Calculated properties

ωB97M-V/SMD//B3LYP-D4 with 12 explicit outer waters plus a DLPNO-CCSD(T) correction found without them predicts that the ligand exchange [Pt(OH)4(H2O)2] + C2H7NO → [Pt(C2H6NO)(OH)3(H2O)] + 2 H2O in water (ligand, in any protonation state: ethanolamine) (remark: not checked against measurements, and ωB97M-V/SMD's mean absolute error on binding constants is 2.5 log units) has a decadic logarithm of Keq at 25 °C of 15.4.
r²SCAN gives TiSi2 in P6_222 (C40 structure, in tension along [10-10], other stresses relaxed) a volumetric strain at a tensile strain of 15% of 10.9 %.
RPBE on r²SCAN geometries predicts that an Os-on-N substitution (Os_N) in Nb2N in P-31m (the lowest of the inequivalent sites, rich limits set by the pure elements or spontaneous vacancies, ignoring other compounds) (remark: not checked against measurements) has a solution energy of Os under Nb-rich conditions, relative to bulk Os of 4.26 eV and a solution energy of Os under N-rich conditions, relative to bulk Os of 6.69 eV.
HISS predicts that the Si vacancy (V_Si) near the SiO2/4H-SiC(1-100) interface (5.6 Å into the 4H-SiC from interface 2, at a site bonded to 4 C) (remark: one site in one model; the same calculation in HSE06 missed its lab check) has an ε(-1/-2) − E_VBM, 4H-SiC of 2.93 eV and an ε(-2/-3) − E_VBM, 4H-SiC of 3.29 eV.
LAK on r²SCAN geometries predicts that an O vacancy (charge +1) in amorphous multicomponent oxide with In, Ga and Zn cations in a mole ratio of 1:4:1 (remark: not checked against measurements; a learned potential made the glass; such forms are almost never the stable ones; some sites may ionize in a larger cell) has a standard deviation of the full EPR spectrum due to In, Ga and H hyperfine coupling, averaged over 32 sites of 160.5 mT, a smallest overall electron spin resonance rms line width due to In, Ga and H hyperfine structure among 32 sites of 34.2 mT, a largest overall EPR linewidth (standard deviation) from In, Ga and H hyperfine interactions across 32 sites of 871.0 mT and a 1σ spread of ΔB_rms for the full ESR pattern from In, Ga and H hyperfine splittings (32 sites) of 187.2 mT.
r²SCAN on HSE06 geometries gives a W-on-Ga substitution (W_Ga) in zincblende GaAs (charge 0, spin 1/2, about D2d symmetry, nucleus: Ga with 4 As at 2.45 to 2.47 Å, 4.02 Å from the atom with the most spin, mean of 4 alike) (remark: the ground state is unsure) a spin density integrated over the atom's Voronoi cell of 0.025 electrons.
optB88-vdW//rev-vdW-DF2 predicts that the reaction CH3CHNHCH3* → CH3CNHCH3* + H* on Co/Si-terminated CoSi2(110) (remark: the same calculation in rev-vdW-DF2 missed its lab check) has a transition-state energy relative to the adsorbed reactant of 1.26 eV.
r²SCAN+rVV10 predicts that the reaction N-H* + InCl3 → N-InCl2* + HCl (first ligand exchange) on β-Si3N4(0001) with respective NH2 and NH surface densities of 6.0 and 6.0 nm⁻² (1.50 nm² cell) (remark: not checked against measurements) has an energy change on reactant adsorption (adsorbed minus separated) of -2.03 eV, a reaction energy with reactants and products at infinite separation of -0.18 eV, a reaction energy at the best site found, after byproduct desorption and relative to the separated reactants of -0.67 eV, an energy of the adsorbed products relative to the separated reactants, prior to desorption of -1.23 eV and a desorption energy of the gas-phase product of 1.05 eV.